crystal	symmetry	system	theory	remark	result
Bi2VAlO6	P4/mmm, #123	-	PBEsol	-	magnetic moment 0.17 μB/atom
Ac2SiI2	P-3m1	-	rev-vdW-DF2	without LO-TO splitting	top zone-centre optical mode 251 cm⁻¹
Ta2Ru4NiPt	P4/mmm	-	LAK	doubtful: it includes the strain energy of another functional's geometry	E_form -0.37 eV/atom
SrScNi2Ga2	P-3m1	-	PBEsol	-	frequency of the lowest Γ-point optical mode (negative values denote imaginary frequencies) 84.83 cm⁻¹
YSc2InC	P4/mmm, #123	-	HSE06	-	E_form -0.77 eV/atom
C2H7NS	Cc, #9	-	GW (G₀W₀@HSE06)	-	calculated direct gap E_g,dir 6.519 eV
VTaSi	I4/mmm, #139	using the ZrTaSi cell parameters	r2SCAN	-	⟨d_NN⟩ 2.742 angstrom; mean distance between the vanadium site and the 5 closest atoms 2.755 angstrom
Pb3Ge5Se2Te6	Cm	-	WC	doubtful: it includes the strain energy of another functional's geometry	E_form -0.22 eV/atom